DFT results

[DFT-PBEsol] Cs2FCl in P4/mbm, no. 127: calculated lowest direct bandgap = 4.786 eV
[DFT-r2SCAN] LaYGa2O6 in P4/mmm, no. 123: calculated lowest direct bandgap = 4.050 eV
[DFT-PBEsol] Bi2Sb2S3Te3 in Cm, no. 8: calculated lowest direct bandgap = 0.532 eV
[PBE0] cubic PbTiO3: calculated lowest direct bandgap = 3.445 eV